Calculated properties

## Ga2O7Ti2 [P21/c]
the study of doping limits (r²SCAN, against HSE06's band edges) results
CBM energy minus n-type Fermi-level pinning energy: 1.04 eV
p-type dopability limit above the valence band edge: 1.90 eV

## YRhO3 [Pnma], (010) surface
r2SCAN results
remark: may be polar
surface energy: 2.13 J/m2

## NiAuIn2 [P-3m1], (10-10) surface
RPBE results
remark: relaxed again to a volume 9% larger than its try's
DFT-RPBE CO adsorption energy: -0.84 eV
DFT-RPBE COOH adsorption energy: -0.17 eV
RPBE adsorption energy difference (CO minus COOH): -0.68 eV

## Nd2ZnSi3 [P6/mmm]
r2SCAN results
ΔH_f: -0.74 eV per atom

## Al7CoO32Ru8 [P-1]
r2SCAN results
net magnetic moment μ: 0.00 μ_B/atom

## MnO4SnZn [P4122], (110) face
r²SCAN+U results
surface energy: 1.16 J/m2

## C6H18B10O2 [P-1]
r²SCAN+rVV10 results
bulk modulus: 11 GPa

## Bi2In2Se5 [P-3m1]
r²SCAN+rVV10 results
bulk modulus: 31 GPa

## PtGeS [Pca21], neutral S vacancy
HSE06 results
change in net magnetic moment per vacancy: 0.00 μB

## La2MgTiO6 (lanthanum magnesium titanate) [P21/c], neutral O monovacancy (V_O)
r²SCANh results
change in net magnetic moment per vacancy: 0.00 μB

## Li2GeF6 [P42/mnm]
derived from HSE06, and from the study of self-trapping (r²SCAN, with the carrier's self-interaction removed), with any spin-orbit correction results
calculated electron polaron level relative to the valence band maximum, with any spin-orbit correction to E_g: 4.54 eV

## Hf6NZr3 [Cmc21], (010) face
r²SCAN+rVV10 results
surface energy: 2.21 J/m2

## HfSe2 (hafnium diselenide) [Fd-3m]
r2SCAN results
ρ_calc: 7.16 g/cc
ΔE vs. competing phases: 12 meV per atom
E_coh: 5.35 eV per atom
observed: HfSe2 (P-3m1): density 7.46 g/cm³

## As2CdGeK [P-1]
r²SCAN+rVV10 results
elongation of the equilibrium crystal habit: 1.41
degree of flatness of the equilibrium particle shape: 1.22
area fraction of the dominant facet family in the Wulff shape: 26 %
area-weighted mean surface energy from the Wulff construction: 0.48 J/m2
5 nm particle formation energy: -0.287 eV per atom
sphericity of the Wulff shape: 0.89

## GeIn2MgN4 [I-42m], neutral Ge monovacancy (V_Ge), Ge-rich
r2SCAN results
ΔE_f: 5.94 eV

## LiMgPdSb [F-43m]
r²SCAN+rVV10 results
modulus of elasticity in shear: 25 GPa
Young's modulus: 68 GPa